DFT results

Hf2Ni9Sn in P4/mmm by r2SCAN meta-GGA -> nearest-neighbour bond length d(Hf–Ni) 2.60 angstrom, shortest Ni–Ni distance 2.60 angstrom, nearest-neighbour bond length d(Ni–Sn) 2.61 angstrom
Zr3Ti2Sb3 in P63/mcm by r2SCAN meta-GGA -> shortest Ti–Ti distance 2.79 angstrom, nearest-neighbour bond length d(Zr–Sb) 2.87 angstrom
LaCu4P2 in R-3m by r2SCAN meta-GGA -> nearest-neighbour bond length d(Cu–P) 2.31 angstrom, nearest-neighbour bond length d(La–P) 3.02 angstrom
NbPd12Sn3 in P4/mmm by r2SCAN meta-GGA -> nearest-neighbour bond length d(Nb–Pd) 2.75 angstrom, shortest Pd–Pd distance 2.75 angstrom, nearest-neighbour bond length d(Pd–Sn) 2.79 angstrom
DyNiSn in Pnma by r2SCAN meta-GGA -> nearest-neighbour bond length d(Ni–Sn) 2.58 angstrom, nearest-neighbour bond length d(Dy–Ni) 2.99 angstrom
NaSrCdF6 in P312 by r2SCAN meta-GGA -> nearest-neighbour bond length d(Cd–F) 2.14 angstrom, nearest-neighbour bond length d(Na–F) 2.26 angstrom, nearest-neighbour bond length d(Sr–F) 2.43 angstrom
Y6IrBi2 in P-62m by r2SCAN+rVV10 -> nearest-neighbour bond length d(Y–Ir) 2.88 angstrom, nearest-neighbour bond length d(Y–Bi) 3.25 angstrom
DyZn12 in I4/mmm by r2SCAN meta-GGA -> shortest Zn–Zn distance 2.55 angstrom, nearest-neighbour bond length d(Dy–Zn) 3.10 angstrom
SrAgRu2O8 in C2/m by r2SCAN meta-GGA -> nearest-neighbour bond length d(Ru–O) 1.74 angstrom, nearest-neighbour bond length d(Ag–O) 2.21 angstrom, nearest-neighbour bond length d(Sr–O) 2.51 angstrom
Mg7PtGe2 in P3m1 by r2SCAN meta-GGA -> nearest-neighbour bond length d(Mg–Pt) 2.61 angstrom, nearest-neighbour bond length d(Mg–Ge) 2.67 angstrom, shortest Mg–Mg distance 2.82 angstrom
HfCr4Al in F-43m by r2SCAN meta-GGA -> shortest Cr–Cr distance 2.52 angstrom, nearest-neighbour bond length d(Cr–Al) 2.97 angstrom, nearest-neighbour bond length d(Hf–Cr) 2.97 angstrom
Tl2TeO3 in P2_1/c by r2SCAN+rVV10 -> nearest-neighbour bond length d(Te–O) 1.88 angstrom, nearest-neighbour bond length d(Tl–O) 2.48 angstrom
Tl2TiCl6 in Fm-3m by r2SCAN+rVV10 -> nearest-neighbour bond length d(Ti–Cl) 2.34 angstrom, nearest-neighbour bond length d(Tl–Cl) 3.43 angstrom
Ca3Ni4Ga7 in C2/m by r2SCAN meta-GGA -> nearest-neighbour bond length d(Ni–Ga) 2.40 angstrom, nearest-neighbour bond length d(Ca–Ni) 2.90 angstrom
Cr2MnIr9 in P-1 by r2SCAN meta-GGA -> nearest-neighbour bond length d(Cr–Ir) 2.65 angstrom, shortest Ir–Ir distance 2.65 angstrom, nearest-neighbour bond length d(Mn–Ir) 2.67 angstrom
Ta8NbMo2 in C2/m by r2SCAN meta-GGA -> nearest-neighbour bond length d(Ta–Mo) 2.73 angstrom, nearest-neighbour bond length d(Ta–Nb) 2.76 angstrom
Sr3LaBi3 in P2_13 by r2SCAN+rVV10 -> nearest-neighbour bond length d(La–Bi) 3.28 angstrom, nearest-neighbour bond length d(Sr–Bi) 3.35 angstrom
LiNpVO6 in P-1 by r2SCAN meta-GGA -> nearest-neighbour bond length d(V–O) 1.68 angstrom, nearest-neighbour bond length d(Np–O) 1.78 angstrom, nearest-neighbour bond length d(Li–O) 2.04 angstrom
TlPbErCl6 in P-31c by r2SCAN+rVV10 -> nearest-neighbour bond length d(Er–Cl) 2.61 angstrom, nearest-neighbour bond length d(Pb–Cl) 2.88 angstrom, nearest-neighbour bond length d(Tl–Cl) 3.16 angstrom
Li2NiSn(PO4)2 in P2_1/m by r2SCAN+U -> nearest-neighbour bond length d(P–O) 1.52 angstrom, nearest-neighbour bond length d(Li–O) 1.89 angstrom, nearest-neighbour bond length d(Ni–O) 2.05 angstrom, nearest-neighbour bond length d(Sn–O) 2.31 angstrom
CsNa2PuCl6 in R3 by r2SCAN+U -> nearest-neighbour bond length d(Pu–Cl) 2.74 angstrom, nearest-neighbour bond length d(Na–Cl) 2.75 angstrom, nearest-neighbour bond length d(Cs–Cl) 3.37 angstrom
Ti3Nb2 in I4/mmm by r2SCAN meta-GGA -> nearest-neighbour bond length d(Ti–Nb) 2.81 angstrom
CeMgTcN3 in P2_1/m by r2SCAN meta-GGA -> nearest-neighbour bond length d(Tc–N) 2.04 angstrom, nearest-neighbour bond length d(Mg–N) 2.11 angstrom, nearest-neighbour bond length d(Ce–N) 2.35 angstrom
Y12Cu5Bi in Immm by r2SCAN meta-GGA -> shortest Cu–Cu distance 2.45 angstrom, nearest-neighbour bond length d(Y–Cu) 2.74 angstrom, nearest-neighbour bond length d(Y–Bi) 3.46 angstrom